Formula  System  Functional  Remark  Result
wurtzite CoO(0001) with 5.7 bridging OH per nm² (a model of cobalt's native oxide)  reaction C6H11O* + H2 → C6H12O + H* at a full inhibitor layer of 3-hexyne (bound by hexyne + H* → C6H11*; 2.8 per nm²), 1.40 nm² cell, gas at 10 Pa  transition-state theory on optB88-vdW//r²SCAN+rVV10  r2SCAN+rVV10 missed its lab check on layers' densities and losses; this method nearly closes the oxide's gap  common logarithm of the net per-site reaction rate in s⁻¹ at 150 °C, competition from other reactions ignored -13.4; common logarithm of the net per-site reaction rate in s⁻¹ at 250 °C, competition from other reactions ignored -9.1; common logarithm of the net per-site reaction rate in s⁻¹ at 350 °C, competition from other reactions ignored -6.3; common logarithm of the net per-site reaction rate in s⁻¹ at 450 °C, competition from other reactions ignored -4.7
clean Mo(110)  reaction Ru(tmm)(CO)3 → Ru(tmm)(CO)3* (between the inhibitors; Ru(tmm)(CO)3 = tricarbonyl(trimethylenemethane)ruthenium) at a full inhibitor layer of bis(dimethylamino)dimethylsilane (bound by SiMe2(NMe2)2 → SiC6H17N2* + ½ H2; 2.0 per nm²), 1.54 nm² supercell, gas pressure 10 Pa  transition-state theory on optB88-vdW//r²SCAN+rVV10  not checked against measurements; from a constrained structure, not a true saddle; the inhibitors move aside, over an unknown barrier; the top may be a constrained point on the way into the layer; with estimated vibrations  common logarithm of the net per-site reaction rate in s⁻¹ at 250 °C, competition from other reactions ignored 2.5; common logarithm of the net per-site reaction rate in s⁻¹ at 350 °C, competition from other reactions ignored 1.7
bare TiN(100)  reaction [C5H8N]* + Ru(tmm)(CO)3 → [C5H8N]Ru(tmm)(CO)2* + CO (Ru(tmm)(CO)3 = tricarbonyl(trimethylenemethane)ruthenium) at a full inhibitor layer of pentanenitrile (bound by BuCN → C5H8N* + ½ H2; 2.8 per nm²), less one molecule per cell,, 1.78 nm² cell, gas at 10 Pa  transition-state theory on r²SCAN+rVV10  not checked against measurements; a higher saddle may lie on the way; an unconfirmed saddle; with estimated vibrations  common logarithm of the net per-site reaction rate in s⁻¹ at 150 °C, competition from other reactions ignored -16.2; common logarithm of the net per-site reaction rate in s⁻¹ at 250 °C, competition from other reactions ignored -12.6; common logarithm of the net per-site reaction rate in s⁻¹ at 350 °C, competition from other reactions ignored -11.0
methylated amorphous SiO2 with 2.8 × 10¹⁴ Si-CH3/cm² and 1.4 × 10¹⁴ OH/cm² (SiOCH model)  reaction O-H* + Ru(EtCp)(dmpd) → O-Ru(EtCp)* + Hdmpd (Ru(EtCp)(dmpd) = (2,4-dimethylpentadienyl)(ethylcyclopentadienyl)ruthenium) at a full inhibitor layer of bis(dimethylamino)dimethylsilane (bound by SiMe2(NMe2)2 + H* → SiC4H12N* + C2H7N; 0.7 per nm²), 1.45 nm² supercell, gas pressure 10 Pa  transition-state theory on r²SCAN+rVV10  not checked against measurements; a spectator ligand has slipped on or left its metal; from a constrained structure, not a true saddle; one patch of a glass that a learned potential made; the slab may have a lower form; the top may be a constrained point on the way into the layer; with estimated vibrations  common logarithm of the net per-site reaction rate in s⁻¹ at 350 °C, competition from other reactions ignored -10.6
clean Ru(0001)  reaction Ir(acac)3 → C15H20IrO6* + H* (by C-H scission; Ir(acac)3 = tris(acetylacetonato)iridium) at a full inhibitor layer of (dimethylamino)trimethylsilane (bound by SiMe3(NMe2) → SiC5H14N* + ½ H2; 1.9 per nm²), less one molecule per cell,, 1.57 nm² supercell, gas pressure 10 Pa  transition-state theory on optB88-vdW//r²SCAN+rVV10  not checked against measurements; assumes that the H is carried off; with estimated vibrations  common logarithm of the net per-site reaction rate in s⁻¹ at 150 °C, competition from other reactions ignored 4.1; common logarithm of the net per-site reaction rate in s⁻¹ at 250 °C, competition from other reactions ignored 4.0; common logarithm of the net per-site reaction rate in s⁻¹ at 350 °C, competition from other reactions ignored 3.5
(110) face of silicon in which every outermost atom carries one hydrogen atom  reaction Si-H* + Si3H8 → Si-SiH3* + SiH3(SiH3), 1.25 nm² supercell, gas pressure 10 Pa  transition-state theory on ωB97M-V//r²SCAN+rVV10  r2SCAN+rVV10 missed its lab check on sticking probabilities  common logarithm of the net per-site reaction rate in s⁻¹ at 150 °C, competition from other reactions ignored -28.8; common logarithm of the net per-site reaction rate in s⁻¹ at 250 °C, competition from other reactions ignored -23.4; common logarithm of the net per-site reaction rate in s⁻¹ at 350 °C, competition from other reactions ignored -19.7; common logarithm of the net per-site reaction rate in s⁻¹ at 450 °C, competition from other reactions ignored -17.0
Si0.5Ge0.5(100)-(2×1), with one H on each dimer atom  reaction RuCp2 → Ru(C5H5)* + C5H5* (RuCp2 = bis(cyclopentadienyl)ruthenium), 1.22 nm² cell, gas at 10 Pa  transition-state theory on r²SCAN+rVV10  this method missed its lab check on sticking probabilities; a lower path may exist; one random arrangement of the alloy; other bonds change too; the product can fall back, so it assumes a further step that takes 1 s; the saddle covers only part of the step; with estimated vibrations  common logarithm of the net per-site reaction rate in s⁻¹ at 150 °C, competition from other reactions ignored -31.0; common logarithm of the net per-site reaction rate in s⁻¹ at 250 °C, competition from other reactions ignored -27.4; common logarithm of the net per-site reaction rate in s⁻¹ at 350 °C, competition from other reactions ignored -25.0; common logarithm of the net per-site reaction rate in s⁻¹ at 450 °C, competition from other reactions ignored -23.3
a-HfO2 slab with 6.7 surface OH per nm²  reaction O-H* + ZrCp(NMe2)3 → O-Zr(C5H5)(NMe2)2* + HNMe2 (ZrCp(NMe2)3 = (cyclopentadienyl)tris(dimethylamido)zirconium) at a full inhibitor layer of (dimethylamino)trimethylsilane (bound by SiMe3(NMe2) + H* → SiC3H9* + C2H7N; 2.5 per nm²), 1.19 nm² supercell, gas pressure 10 Pa  transition-state theory on rev-vdW-DF2//r²SCAN+rVV10  not checked against measurements; a surface atom is drawn up, over an unknown barrier; an unconfirmed saddle; one patch of a glass that a learned potential made; other bonds change too; with estimated vibrations  common logarithm of the net per-site reaction rate in s⁻¹ at 150 °C, competition from other reactions ignored -23.5; common logarithm of the net per-site reaction rate in s⁻¹ at 250 °C, competition from other reactions ignored -20.0; common logarithm of the net per-site reaction rate in s⁻¹ at 350 °C, competition from other reactions ignored -17.7